Pd2TaSe3 in P2_1/m | r²SCAN+rVV10 | reflectivity (450 nm) 39 % | reflectivity (550 nm) 37 % | reflectivity (633 nm) 37 % | reflectivity (650 nm) 37 %
RhNbTaTi in F-43m | r2SCAN meta-GGA | reflectivity (450 nm) 65 % | reflectivity (550 nm) 69 % | reflectivity (633 nm) 69 % | reflectivity (650 nm) 68 %
Nd2Ni5B4 in C2/m | r2SCAN meta-GGA | reflectivity (450 nm) 46 % | reflectivity (550 nm) 46 % | reflectivity (633 nm) 53 % | reflectivity (650 nm) 54 %
Cu3SiSe4 in I-42m | r2SCAN meta-GGA | reflectivity (450 nm) 24 % | reflectivity (550 nm) 22 % | reflectivity (633 nm) 15 % | reflectivity (650 nm) 14 %
AgCuBa2 in Amm2 | r2SCAN meta-GGA | reflectivity (450 nm) 39 % | reflectivity (550 nm) 53 % | reflectivity (633 nm) 59 % | reflectivity (650 nm) 60 %
NbHf in P4/nmm | r2SCAN meta-GGA | reflectivity (450 nm) 48 % | reflectivity (550 nm) 52 % | reflectivity (633 nm) 62 % | reflectivity (650 nm) 63 %
AgSc3O in I4/mcm | r2SCAN meta-GGA | reflectivity (450 nm) 45 % | reflectivity (550 nm) 44 % | reflectivity (633 nm) 49 % | reflectivity (650 nm) 49 %
Sc4SbTe2Se in P2/m | r2SCAN meta-GGA | reflectivity (450 nm) 30 % | reflectivity (550 nm) 30 % | reflectivity (633 nm) 31 % | reflectivity (650 nm) 31 %
AuNi6La12 in Im-3 | r2SCAN meta-GGA | reflectivity (450 nm) 53 % | reflectivity (550 nm) 57 % | reflectivity (633 nm) 63 % | reflectivity (650 nm) 64 %
CaPd3S4 in Pm-3n | r2SCAN meta-GGA | reflectivity (450 nm) 41 % | reflectivity (550 nm) 40 % | reflectivity (633 nm) 46 % | reflectivity (650 nm) 45 %
AuSc in Pnma | r2SCAN meta-GGA | reflectivity (450 nm) 40 % | reflectivity (550 nm) 49 % | reflectivity (633 nm) 52 % | reflectivity (650 nm) 53 %
ZrCuIn in P-62m | r2SCAN meta-GGA | reflectivity (450 nm) 52 % | reflectivity (550 nm) 52 % | reflectivity (633 nm) 53 % | reflectivity (650 nm) 53 %
Zn3AuSr2 in Fmmm | r2SCAN meta-GGA | reflectivity (450 nm) 63 % | reflectivity (550 nm) 63 % | reflectivity (633 nm) 64 % | reflectivity (650 nm) 67 %
CuTi2H2 in I4/mmm | r2SCAN meta-GGA | reflectivity (450 nm) 41 % | reflectivity (550 nm) 46 % | reflectivity (633 nm) 51 % | reflectivity (650 nm) 52 %
ordered Sr0.5Ca0.5Ag in Pmma | r2SCAN meta-GGA | reflectivity (450 nm) 63 % | reflectivity (550 nm) 64 % | reflectivity (633 nm) 66 % | reflectivity (650 nm) 66 %
InAu3Ag4 in C2/m | r2SCAN meta-GGA | reflectivity (450 nm) 62 % | reflectivity (550 nm) 77 % | reflectivity (633 nm) 85 % | reflectivity (650 nm) 86 %
La2Ge2Bi in Cmmm | r²SCAN+rVV10 | reflectivity (450 nm) 49 % | reflectivity (550 nm) 51 % | reflectivity (633 nm) 52 % | reflectivity (650 nm) 52 %
Pd3Ag4 in Immm | r2SCAN meta-GGA | reflectivity (450 nm) 51 % | reflectivity (550 nm) 55 % | reflectivity (633 nm) 59 % | reflectivity (650 nm) 60 %
Ni6Nb4Ta3 in R-3m | r2SCAN meta-GGA | reflectivity (450 nm) 57 % | reflectivity (550 nm) 58 % | reflectivity (633 nm) 58 % | reflectivity (650 nm) 60 %
RuAl6 in Cmcm | r2SCAN meta-GGA | reflectivity (450 nm) 60 % | reflectivity (550 nm) 60 % | reflectivity (633 nm) 59 % | reflectivity (650 nm) 59 %
Ca2IrPd3Ga4 in P-4m2 | r2SCAN meta-GGA | reflectivity (450 nm) 59 % | reflectivity (550 nm) 68 % | reflectivity (633 nm) 67 % | reflectivity (650 nm) 68 %
PtPdBaAs2 in I4/mmm | r2SCAN meta-GGA | reflectivity (450 nm) 42 % | reflectivity (550 nm) 43 % | reflectivity (633 nm) 49 % | reflectivity (650 nm) 49 %
Ga3Y2Ge2 in C2/m | r2SCAN meta-GGA | reflectivity (450 nm) 61 % | reflectivity (550 nm) 62 % | reflectivity (633 nm) 62 % | reflectivity (650 nm) 62 %
Ir6RuMg in P4/mmm | r2SCAN meta-GGA | reflectivity (450 nm) 74 % | reflectivity (550 nm) 75 % | reflectivity (633 nm) 74 % | reflectivity (650 nm) 74 %
Pd3FeSc4 in P4/mmm | r2SCAN meta-GGA | reflectivity (450 nm) 37 % | reflectivity (550 nm) 46 % | reflectivity (633 nm) 57 % | reflectivity (650 nm) 59 %
Y3Rh2AuZn3 in P-62m | r2SCAN meta-GGA | reflectivity (450 nm) 54 % | reflectivity (550 nm) 52 % | reflectivity (633 nm) 56 % | reflectivity (650 nm) 56 %
PaCu4Si3 in P4/mmm | r2SCAN meta-GGA | reflectivity (450 nm) 47 % | reflectivity (550 nm) 57 % | reflectivity (633 nm) 58 % | reflectivity (650 nm) 58 %
Sr2PdPt3Sb4 in P-4m2 | r2SCAN meta-GGA | reflectivity (450 nm) 34 % | reflectivity (550 nm) 43 % | reflectivity (633 nm) 53 % | reflectivity (650 nm) 55 %
PtIrMg4Ge2 in P-6m2 | r2SCAN meta-GGA | reflectivity (450 nm) 48 % | reflectivity (550 nm) 49 % | reflectivity (633 nm) 49 % | reflectivity (650 nm) 48 %
Hg5Ra in P6/mmm | r2SCAN meta-GGA | reflectivity (450 nm) 52 % | reflectivity (550 nm) 46 % | reflectivity (633 nm) 49 % | reflectivity (650 nm) 48 %
RuW2B2 in Pnnm | r2SCAN meta-GGA | reflectivity (450 nm) 55 % | reflectivity (550 nm) 60 % | reflectivity (633 nm) 62 % | reflectivity (650 nm) 62 %
Y2Ir4Ga3Ge in P-4m2 | r2SCAN meta-GGA | reflectivity (450 nm) 53 % | reflectivity (550 nm) 53 % | reflectivity (633 nm) 56 % | reflectivity (650 nm) 56 %